Calculated properties

Mo (111), 7.3 Å thick layer by r²SCAN (remark: doubtful: it includes the strain energy of another functional's geometry) -> γ_surf 3.3 J/m²; vs measured: Mo (bcc, Im-3m): mean surface energy 2.2 J/m²
Cd2SeTe in R3m, (11-20) surface, 9.1 Å film by GGA-PBEsol (remark: doubtful: it includes the strain energy of another functional's geometry) -> γ_surf 0.3 J/m²
Te-I (0001), 6.0 Å thick layer by rSCAN (remark: doubtful: it includes the strain energy of another functional's geometry) -> γ_surf 0.2 J/m²
GeSiC in P3m1, (11-20) surface, 4.9 Å film by GGA-PBEsol -> γ_surf 1.3 J/m²
Ga2Al3P2As3 (11-20) in R3m, 4.0 Å thick layer by PET-OMAD-S+D3(BJ) (machine-learned potential) -> γ_surf 0.9 J/m²
AsSbSTe2 (010) in C2/m, 6.1 Å thick layer by PET-MAD-S 1.6 (machine-learned potential) -> γ_surf 0.3 J/m²
tetragonal ZrOS in P4/nmm, (100) surface, 3.6 Å film by r2SCAN+D3(BJ) -> γ_surf 0.7 J/m²
TaMo5 in Cmmm, (010) surface, 6.7 Å film by PW91 (remark: doubtful: it includes the strain energy of another functional's geometry) -> γ_surf 3.0 J/m²
PtInGa in F-43m, (110) surface, 4.4 Å film by GGA-PBE -> γ_surf 0.7 J/m²
SrScSi4 (100) in I-4m2, 8.4 Å thick layer by PET-OMat-S (machine-learned potential) -> γ_surf 0.6 J/m²
ordered Ge0.5Sn0.5O2 (100) in Cmmm, 6.5 Å thick layer by GGA-PBE -> γ_surf 0.8 J/m²
CaMg2Bi2 in P-3m1, (0001) surface, 15.2 Å film by MACE-MPA-0 (machine-learned potential) -> γ_surf 0.5 J/m²
hcp In (0001) in P63/mmc, 13.2 Å thick layer by DFT-LDA (remark: doubtful: it includes the strain energy of another functional's geometry) -> γ_surf 0.5 J/m²; vs measured: In (I4/mmm): mean surface energy 0.63 J/m² (generally measured just below the melting point)
wurtzite ZnO in P63mc, (11-20) surface, 8.2 Å film by DFT-LDA (remark: doubtful: it includes the strain energy of another functional's geometry) -> γ_surf 1.1 J/m²
B31 NiSi (100), 12.8 Å thick layer by PBE+D2 (remark: doubtful: it includes the strain energy of another functional's geometry) -> γ_surf 2.7 J/m²
HgZnSe2 in P3m1, (11-20) surface, 8.3 Å film by PET-OMAD-S (machine-learned potential) -> γ_surf 0.2 J/m²
Hg5S2Se2Te (100) in Imm2, 4.3 Å thick layer by GGA-PBE (remark: doubtful: it includes the strain energy of another functional's geometry) -> γ_surf 0.1 J/m²
cubic SbNa3 in Fm-3m, (110) surface, 8.0 Å film by GGA-PBE -> γ_surf 0.4 J/m²
YScAlN3 (11-20) in P3m1, 9.5 Å thick layer by GGA-PBEsol -> γ_surf 2.1 J/m²
Co2GeSi in P21, (100) surface, 13.4 Å film by MACE-MPA-0 (machine-learned potential) -> γ_surf 1.4 J/m²
B3 AlP (110), 7.7 Å thick layer by GGA-PBE -> γ_surf 0.9 J/m²
hcp Co in P63/mmc, (0001) surface, 18.1 Å film by MEAM (force field) -> γ_surf 2.1 J/m²; vs measured: Co (β (HCP), P63/mmc): mean surface energy 2.1 J/m²
PdNiSi2 (010) in Pmc21, 5.8 Å thick layer by PET-OMat-S (machine-learned potential) -> γ_surf 1.5 J/m²
CrCo2Al (110) in Fm-3m, 8.0 Å thick layer by optB86b-vdW (remark: doubtful: it includes the strain energy of another functional's geometry) -> γ_surf 2.6 J/m²